Simulation summary

formula & space group & method & result \\
\hline
hafnium niobium carbide (HfNbC) & Pmn2$_{1}$ & r²SCAN & Hf-site V$_{zz}$ 30.5 ×10²¹ V/m²; Hf quadrupolar asymmetry parameter η$_{Q}$ 0.68; magnitude of the Hf quadrupole coupling constant 2484 MHz; highest ν$_{NQR}$(Hf) 506 MHz; Nb-site V$_{zz}$ 13.2 ×10²¹ V/m²; Nb quadrupolar asymmetry parameter η$_{Q}$ 0.90 \\
ordered Y$_{4}$Sn$_{2.5}$Ge$_{0.5}$ & I$\bar{4}$ & r²SCAN & Ge-site V$_{zz}$ 6.57 ×10²¹ V/m²; Ge quadrupolar asymmetry parameter η$_{Q}$ 0.00; magnitude of the Ge quadrupole coupling constant 31.1 MHz; highest ν$_{NQR}$(Ge) 5.19 MHz \\
FrLiBeF4 & P21/c & r²SCAN & Be-site V$_{zz}$ -0.013 ×10²¹ V/m²; Be quadrupolar asymmetry parameter η$_{Q}$ 0.90; magnitude of the Be quadrupole coupling constant 0.016 MHz; highest ν$_{NQR}$(Be) 0.009 MHz \\
Sr$_{2}$Pt$_{4}$Zn$_{5}$ intermetallic & Fmmm & r²SCAN & Sr-site V$_{zz}$ 9.87 ×10²¹ V/m²; Sr quadrupolar asymmetry parameter η$_{Q}$ 0.24; magnitude of the Sr quadrupole coupling constant 72.8 MHz; highest ν$_{NQR}$(Sr) 12.1 MHz \\